Calculated properties

We ran ωB97M-V/C-PCM//B3LYP-D4 on Si–N bond cleavage in the silicon nitride cluster model Si(NH$_2$)F$_2$-NHSiH$_3$ by HF with H$_3$PO$_4$ in aqueous solution (3 further explicit waters, etchant at 1 mol/L, its parts already together, associative path) (remark: this method missed its lab check; no saddle was found, so a constrained structure stands in for it) and found that its Gibbs energy of the first transition state relative to the separated reactants (Si-O forms and H transfer, 25 °C) is 52.2 kJ/mol. We ran PBE0-D3(BJ)/SMD//B3LYP-D4 on aqueous Si-O scission with H$_3$PO$_4$ as the etching species (Si(OH)$_3$-OSiH$_3$ cluster for SiO$_2$) (2 further explicit waters, etchant at 1 mol/L, associative path) (remark: this method missed its lab check; a structure keeps a stray imaginary mode) and found that its Gibbs energy of the first transition state relative to the separated reactants (Si-O forms, 25 °C) is 42.6 kJ/mol and its Gibbs energy of the second intermediate relative to the separated reactants (adduct, 25 °C) is 57.3 kJ/mol. When aqueous oxidation of an edge Si(OH)F-Si linkage in an H-terminated 10-atom Si cluster that represents the (100) surface, by peracetic acid in the presence of HF (3 further explicit waters, etchant at 1 mol/L, its parts already together, multistep oxidation) is calculated with PBE0-D3(BJ)/SMD//B3LYP-D4 (remark: this method missed its lab check; in ωB97M-V/SMD it lies below a neighboring minimum, so is no barrier from that side), the Gibbs energy of the first transition state relative to the separated reactants (Si-O forms and H transfer, 25 °C) is 47.2 kJ/mol and the Gibbs energy of the second transition state relative to the separated reactants (H transfer, 25 °C) is 42.0 kJ/mol. We ran LC-ωPBE-D3(BJ)/SMD//B3LYP-D4 on Si(GeH$_3$)(OH)$_2$–GeH$_3$ + H2O (aqueous Si–Ge cleavage, SiGe cluster model) (3 further explicit waters, in pure water, associative path) (remark: this method missed its lab check) and found that its Gibbs energy of the first transition state relative to the separated reactants (Si-O forms, 25 °C) is 65.5 kJ/mol, its Gibbs energy of the first intermediate relative to the separated reactants (adduct, 25 °C) is 61.4 kJ/mol, its Gibbs energy of the second transition state relative to the separated reactants (Si-Ge breaks and H transfer, 25 °C) is 85.4 kJ/mol and its Gibbs energy of the second intermediate relative to the separated reactants (with the bond broken and a new group on the center, 25 °C) is 61.6 kJ/mol. When Si-C bond cleavage of the SiF$_3$-CH$_2$OH cluster by the HF$_2$⁻ anion in aqueous solution (pristine or plasma-exposed low-k film model) (3 further explicit waters, etchant at 1 mol/L, associative path) is calculated with ωB97M-V/SMD//B3LYP-D4 (remark: this method missed its lab check; no saddle was found, so a constrained structure stands in for it; in ωB97M-V/SMD it lies below a neighboring minimum, so is no barrier from that side), the Gibbs energy of the first transition state relative to the separated reactants (Si-F forms, 25 °C) is 22.3 kJ/mol. When the cleavage of the Zn–O bond of the Zn(OH)(H$_2$O)$_2$–OZn(OH)(H$_2$O)$_2$ cluster by H$_2$SO$_4$ in aqueous solution (model of In, Ga, Zn or Sn oxide, e.g. IGZO or ITO) (3 further explicit waters, etchant at 1 mol/L, its parts already together, a path on which the metal first binds the new group) is calculated with ωB97M-V/SMD//B3LYP-D4 (remark: this method missed its lab check; includes the metal's uptake of water; the metal may hold too few waters; forms with a further bridge, which can be much lower, were left out), the Gibbs energy of the first transition state relative to the separated reactants (Zn-O forms, 25 °C) is -115.4 kJ/mol, the Gibbs energy of the second transition state relative to the separated reactants (Zn-O breaks, 25 °C) is -95.4 kJ/mol and the Gibbs energy of the product complex relative to the separated reactants (25 °C) is -107.1 kJ/mol. When the aqueous cleavage of the Si-C bond of SiF3-C≡CH (a cluster model of a low-k film, as made or after a plasma) by OH⁻ (3 further explicit waters, etchant at 1 mol/L, associative path) is calculated with r2SCAN-D4/SMD//B3LYP-D4 (remark: this method missed its lab check; no saddle was found, so a constrained structure stands in for it), the Gibbs energy of the first transition state relative to the separated reactants (Si-O forms and H transfer, 25 °C) is 31.8 kJ/mol. When the aqueous cleavage of the Si-P bond of SiF3-PH2 (a cluster model of phosphorus-doped silicon) by water (3 further explicit waters, in pure water, associative path) is calculated with DLPNO-CCSD(T)/CBS//B3LYP-D4 plus ωB97M-V/SMD solvation (remark: this method missed its lab check; no saddle was found, so a constrained structure stands in for it), the Gibbs energy of the first transition state relative to the separated reactants (Si-O forms, 25 °C) is 27.5 kJ/mol and the Gibbs energy of the fourth transition state relative to the separated reactants (Si-O forms, 25 °C) is 17.6 kJ/mol. When the oxidative attack of H$_2$O$_2$ on the Si–Si bond of Si(OH)$_3$–Si(SiH$_3$)$_3$ (a cluster representing silicon) in water (3 further explicit waters, etchant at 1 mol/L, multistep oxidation) is calculated with LC-ωPBE-D3(BJ)/SMD//B3LYP-D4 (remark: this method missed its lab check; in ωB97M-V/SMD it lies below a neighboring minimum, so is no barrier from that side), the Gibbs energy of the first transition state relative to the separated reactants (Si-O forms and H transfer, 25 °C) is 75.1 kJ/mol. When the aqueous cleavage of the Si-N bond of SiF3-NHSiH3 (a cluster model of silicon nitride) by H3PO4 (no further explicit waters, etchant at 1 mol/L, associative path) is calculated with r2SCAN-D4/SMD//B3LYP-D4 (remark: this method missed its lab check; no saddle was found, so a constrained structure stands in for it), the Gibbs energy of the first transition state relative to the separated reactants (Si-O forms, 25 °C) is 28.2 kJ/mol. We ran LC-ωPBE-D3(BJ)/SMD//B3LYP-D4 on the GeH(GeH$_3$)$_2$-GeH$_3$/H2O etch reaction (germanium cluster model, Ge-Ge bond breaking, NH$_3$-assisted, aqueous) (3 further explicit waters, etchant at 1 mol/L, direct path with no adduct) (remark: this method missed its lab check; no saddle was found, so a constrained structure stands in for it) and found that its Gibbs energy of the first transition state relative to the separated reactants (Ge-O forms and Ge-Ge breaks, 25 °C) is 138.5 kJ/mol. When the aqueous cleavage of the Si-N bond of SiF3-N(SiH3)2 (a cluster model of silicon nitride) by F⁻ (6 further explicit waters, etchant at 1 mol/L, associative path) is calculated with LC-ωPBE-D3(BJ)/SMD//B3LYP-D4 (remark: this method missed its lab check; no saddle was found, so a constrained structure stands in for it), the Gibbs energy of the first transition state relative to the separated reactants (Si-F forms, 25 °C) is 20.3 kJ/mol. When the oxidation of SiF$_3$-H at the Si-H bond by aqueous H$_2$O$_2$ in the presence of NH$_3$ (3 further explicit waters, etchant at 1 mol/L, its parts already together, multistep oxidation) is calculated with r2SCAN-D4/SMD//B3LYP-D4 (remark: this method missed its lab check; no saddle was found, so a constrained structure stands in for it), the Gibbs energy of the first transition state relative to the separated reactants (Si-O forms and H transfer, 25 °C) is 30.8 kJ/mol. We ran r2SCAN-D4/SMD//B3LYP-D4 on germanium–germanium bond cleavage of Ge(GeH$_3$)$_2$(OH)–GeH$_3$ by HF with H$_3$O⁺ in water, modelling germanium (3 further explicit waters, etchant at 1 mol/L, its parts already together, associative path) (remark: this method missed its lab check; a structure keeps a stray imaginary mode) and found that its Gibbs energy of the first transition state relative to the separated reactants (Ge-F forms and H transfer, 25 °C) is 23.2 kJ/mol. We ran ωB97M-V/SMD//B3LYP-D4 on Sn-N cleavage by F⁻(aq) in Sn(OH)$_3$-NHSn(OH)$_3$ (oxidized Sn nitride surface, cluster model) (3 further explicit waters, etchant at 1 mol/L, a path on which the metal first binds the new group) (remark: this method missed its lab check; includes the metal's uptake of water; the metal may hold too few waters; forms with a further bridge, which can be much lower, were left out) and found that its Gibbs energy of the first transition state relative to the separated reactants (Sn-F forms and H transfer, 25 °C) is -72.4 kJ/mol and its Gibbs energy of the second transition state relative to the separated reactants (Sn-N breaks, 25 °C) is -60.5 kJ/mol. We ran ωB97M-V/C-PCM//B3LYP-D4 on Ge–Si bond cleavage in Ge(SiH$_3$)$_3$-SiH$_3$ (a cluster model of SiGe) by NH$_2$O⁻ in aqueous solution (3 further explicit waters, etchant at 1 mol/L, direct path with no adduct) (remark: this method missed its lab check; no saddle was found, so a constrained structure stands in for it) and found that its Gibbs energy of the first transition state relative to the separated reactants (Ge-O forms and Ge-Si breaks, 25 °C) is 132.0 kJ/mol.